Simulation summary

Compound; Space group; Functional; Separation of the closest pair of atoms [Å]
Li2CrO3; Cc; DFT-PBE; 1.924